First-principles data

According to r²SCAN, Sr2AuP in No. 225 has an electron band mass of 0.17 m_0. According to r²SCAN, Zr4C2SbP in P-6m2 has a theoretical density of 6.650 g/cm3, a mean NN distance of 2.472 Å, a length of lattice vector a of 3.450 Å, a c of 13.12 Å and an average distance from the Zr site to its 3 nearest neighbors of 2.353 Å.